Computed values

| Compound | System | Method | Remark | Activation barrier (from the adsorbed state) [eV] | Transition-state energy (relative to the separated reactants) [eV] | Reverse barrier (from the adsorbed products) [eV] |
|---|---|---|---|---|---|---|
| α-cristobalite SiO2(101) surface with 4.9 single silanol groups/nm² | reaction O-SiH(NMe2)2* + NH3 → O-Si(NH2)(NMe2)2* + H2 (co-reactant's ligand exchange; following O-H* + SiH(NMe2)3 → O-SiH(NMe2)2* + HNMe2; the grafted Si is bonded to one O of the surface), cell area 1.63 nm² | rev-vdW-DF2//r2SCAN+rVV10 | r2SCAN+rVV10 missed its lab check on barriers; a higher saddle may lie on the way | 1.56 | 0.94 | 1.02 |